First-principles data

- gaseous Si(CH2SiMe3)(OMe)3, name: trimethoxy(trimethylsilylmethyl)silane: binary-encounter-Bethe (BEB) theory on G0W0 levels//ωB97X-D3(BJ) (remark: this method missed its lab check) peak total electron-impact ionization cross section 33.3 Å²